{"compound": "TlBiNiMnO6", "space_group": "Pc", "system": "transition: Curie", "method": "HSE06 fit to orders", "Curie temperature T_C in the mean-field approximation (energy-mapping method, HSE06) [K]": 197, "paramagnetic Curie temperature θ_p by energy-mapping analysis with HSE06 [K]": 183, "magnon bandwidth from HSE06 energy mapping [meV]": 90, "spin-wave stiffness constant from a fit to HSE06 energies of magnetic configurations [meV Å²]": 93}